Crystal  Space group  Method  Result
Ti-Pd compound TiPd7  Fm-3m, no. 225  EAM (force field)  arithmetic mean of the Voigt and Reuss shear moduli 39.81 GPa; VRH Young's modulus 110.5 GPa; elastic tensor component C11 193.0 GPa; elastic tensor component C12 150.3 GPa; elastic tensor component C44 60.33 GPa; ν (Hill average) 0.388
Sc3GaAl2N6 (scandium gallium aluminum nitride)  P-3m1, no. 164  PET-OMAD-S (machine-learned potential)  arithmetic mean of the Voigt and Reuss shear moduli 128.5 GPa; VRH Young's modulus 323.4 GPa; elastic tensor component C11 435.1 GPa; elastic tensor component C12 131.3 GPa; elastic tensor component C13 101.7 GPa; elastic tensor component C33 464.4 GPa
NaSr2CsCl6  R3  PET-OMAD-S (machine-learned potential)  arithmetic mean of the Voigt and Reuss shear moduli 7.30 GPa; VRH Young's modulus 19.60 GPa; elastic tensor component C11 30.73 GPa; elastic tensor component C12 16.29 GPa; elastic tensor component C13 16.64 GPa; elastic tensor component C33 26.25 GPa
CaCdSi (calcium cadmium silicide)  P63/mmc, no. 194  HISS  arithmetic mean of the Voigt and Reuss shear moduli 37.55 GPa; VRH Young's modulus 90.40 GPa; elastic tensor component C11 140.7 GPa; elastic tensor component C12 47.00 GPa; elastic tensor component C13 22.05 GPa; elastic tensor component C33 53.98 GPa
Si2SO3  C2, no. 5  GGA-PBEsol  arithmetic mean of the Voigt and Reuss shear moduli 28.58 GPa; VRH Young's modulus 64.39 GPa; maximum phonon frequency at Γ (simulation cell) 1048 cm⁻¹; E_mix (ref. SiS2 and SiO2, both I-42d) 62.65 meV per atom; ν (Hill average) 0.126; polycrystalline P-wave velocity 5.436 km s⁻¹
LiBeZrAu  F-43m  GGA-PBEsol  arithmetic mean of the Voigt and Reuss shear moduli 47.87 GPa; VRH Young's modulus 126.7 GPa; elastic tensor component C11 155.6 GPa; elastic tensor component C12 101.8 GPa; elastic tensor component C44 70.41 GPa
Hg8S5Te3  P3m1, no. 156  PET-MAD-S 1.6 (machine-learned potential)  arithmetic mean of the Voigt and Reuss shear moduli 13.74 GPa; VRH Young's modulus 37.52 GPa; elastic tensor component C11 65.70 GPa; elastic tensor component C12 38.21 GPa; elastic tensor component C13 32.67 GPa; elastic tensor component C33 79.53 GPa
SnGeSiO6  P312, no. 149  rigid-ion Morse (force field)  arithmetic mean of the Voigt and Reuss shear moduli 135.2 GPa; VRH Young's modulus 342.9 GPa; elastic tensor component C11 461.3 GPa; elastic tensor component C12 183.7 GPa; elastic tensor component C13 141.6 GPa; elastic tensor component C33 377.0 GPa